Calculations on In migration by the interstitial mechanism in monoclinic ZrO2 (P21/c) (path: the lowest for long-range travel within one plane, charge +1) with HSE06 (remark: a rival form or path lies close; not checked against measurements) yield a migration volume (positive if pressure raises the barrier) of 3.9 Å³, a strain derivative of the migration barrier for biaxial strain in the (001) plane (tensile positive) of 75 meV/% and a strain derivative of the migration barrier for uniaxial stress along [100] (tensile strain positive) of 55 meV/%.
With r²SCAN, we obtain for In migration by the interstitial mechanism in diamond-cubic Ge (Fd-3m) (path: the lowest for long-range travel, charge +1) (remark: a rival form or path lies close; this method missed its lab check) a migration volume (positive if pressure raises the barrier) of 5.9 Å³, a strain derivative of the migration barrier for biaxial strain in the (001) plane (tensile positive), minimum over orientations of -37 meV/%, a strain derivative of the migration barrier for biaxial strain in the (001) plane (tensile positive), maximum over orientations of -30 meV/%, a (∂Em/∂ε)_min over orientations, uniaxial stress along [110], tension positive of -54 meV/% and a maximum strain derivative of the migration barrier over orientations, uniaxial stress along [110] (tensile strain positive) of 18 meV/%.
Calculations on the copper–vacancy pair moving on the ruthenium sublattice in ruthenium (Ru) (path: the lowest for long-range travel) with r²SCAN (remark: the same calculation in PBEsol missed its lab check) yield a migration volume (positive if pressure raises the barrier) of 1.7 Å³, a strain derivative of the migration barrier for biaxial strain in the (001) plane (tensile positive) of -50 meV/%, a (∂Em/∂ε)_min over orientations, uniaxial stress along [100], tension positive of -45 meV/% and a maximum strain derivative of the migration barrier over orientations, uniaxial stress along [100] (tensile strain positive) of 33 meV/%.
With RPBE, we obtain for the palladium–vacancy pair moving on the iridium sublattice in iridium (Ir) (path: the lowest for long-range travel) (remark: the same calculation in PBEsol missed its lab check) a migration volume (positive if pressure raises the barrier) of 3.7 Å³, a strain derivative of the migration barrier for biaxial strain in the (111) plane (tensile positive), minimum over orientations of -148 meV/%, a strain derivative of the migration barrier for biaxial strain in the (111) plane (tensile positive), maximum over orientations of -79 meV/%, a (∂Em/∂ε)_min over orientations, uniaxial stress along [100], tension positive of -176 meV/% and a maximum strain derivative of the migration barrier over orientations, uniaxial stress along [100] (tensile strain positive) of 46 meV/%.
Calculations on Pd migration by the interstitial mechanism in 3C-SiC (F-43m) (path: the lowest for long-range travel, charge 0) with r²SCAN (remark: a rival form or path lies close; not checked against measurements) yield a migration volume (positive if pressure raises the barrier) of 2.9 Å³, a strain derivative of the migration barrier for biaxial strain in the (001) plane (tensile positive), minimum over orientations of -86 meV/%, a strain derivative of the migration barrier for biaxial strain in the (001) plane (tensile positive), maximum over orientations of -39 meV/%, a (∂Em/∂ε)_min over orientations, uniaxial stress along [110], tension positive of -169 meV/% and a maximum strain derivative of the migration barrier over orientations, uniaxial stress along [110] (tensile strain positive) of 79 meV/%.
Calculations on the manganese–vacancy pair moving on the rhodium sublattice in rhodium metal (Rh) (path: the lowest for long-range travel) with RPBE (remark: a rival form or path lies close; the same calculation in PBEsol missed its lab check) yield a migration volume (positive if pressure raises the barrier) of 2.2 Å³, a strain derivative of the migration barrier for biaxial strain in the (111) plane (tensile positive), minimum over orientations of -66 meV/%, a strain derivative of the migration barrier for biaxial strain in the (111) plane (tensile positive), maximum over orientations of -39 meV/%, a (∂Em/∂ε)_min over orientations, uniaxial stress along [100], tension positive of -98 meV/% and a maximum strain derivative of the migration barrier over orientations, uniaxial stress along [100] (tensile strain positive) of 30 meV/%.
With r²SCAN, we obtain for the arsenic–vacancy pair moving on the silicon sublattice in silicon (Si) (path: the lowest for long-range travel, charge 0) (remark: a rival form or path lies close; this method missed its lab check) a migration volume (positive if pressure raises the barrier) of -10.4 Å³, a strain derivative of the migration barrier for biaxial strain in the (001) plane (tensile positive), minimum over orientations of 46 meV/%, a strain derivative of the migration barrier for biaxial strain in the (001) plane (tensile positive), maximum over orientations of 104 meV/%, a (∂Em/∂ε)_min over orientations, uniaxial stress along [110], tension positive of -64 meV/% and a maximum strain derivative of the migration barrier over orientations, uniaxial stress along [110] (tensile strain positive) of 111 meV/%.
With r²SCAN, we obtain for diffusion of interstitial phosphorus in CuAu-type InGaAs2 (an ordered alloy, path: the lowest for long-range travel within one plane, charge +1) (remark: a rival form or path lies close; not checked against measurements) a migration volume (positive if pressure raises the barrier) of -4.0 Å³, a strain derivative of the migration barrier for biaxial strain in the (001) plane (tensile positive) of 101 meV/%, a min. dE_m/dε over orientations (uniaxial stress ∥ [100], tetragonal cell, tensile ε > 0) of 33 meV/% and a maximum strain derivative of the migration barrier over orientations, for tensile strain under uniaxial stress along [100] of the tetragonal cell of 67 meV/%.